First-principles data

* trigonal tantalum digermanide (P3212, trigonal): TPSS mean density of states in a window of roughly ±0.4 eV centred on EF 0.319 states/eV per atom
* Cd4Zn2S5Se (P1), neutral S vacancy (site 3 of 5), 24-atom cell: HSE06@PBE theoretical widest DOS gap near the Fermi level EF 2.139 eV, theoretical ε(lowest unoccupied) − ε(highest occupied) 2.139 eV